Si0.5Ge0.5(100)-(2×1), with one H on each dimer atom, then modified (H replaced by Cl: 0.8 per nm²), recoil ejection of SiCl from the surface, kick along the outward normal to the group SiCl as a whole, which has 3 Si-Ge bonds to the surface and whose Si lies 1.94 Å below the highest atom, 1.22 nm² cell at 0 K, one trajectory after a recoil of 8.045 eV / r2SCAN molecular dynamics / net rise of the SiCl over the first 128.96 fs: 3.53 Å / net rise of the SiCl over the first 164.16 fs: 4.00 Å